At the PBEsol level, ordered EuSe0.5Te0.5 (P4/mmm) shows a formation energy of -1.85 eV per atom. According to PET-OMat-S (machine-learned potential), TaRuC2 (P4/mmm) has a formation energy of 0.15 eV per atom.